Calculated properties

compound	space group	system	functional	remark	true stress at the first instability (by a soft phonon) [GPa]	engineering compressive strain at the first instability [%]
NiAl	Pm-3m	under [100] uniaxial compressive stress	r²SCAN	not checked against measurements; approximate; only a few wavevectors were tested	20.8	10.0